Computed values

crystal & space group & theory & result \\
\hline
EuO2Ra & R-3m & DFT-r2SCAN & density 8.83 g/cm³; signed distance to the hull of all other phases (positive above) 57 meV per atom; E_coh 5.05 eV per atom; DOS at the Fermi level 0.71 per eV per atom \\
BCGd & P-6m2 & DFT-PBE & volume 10.9 Å^3/atom \\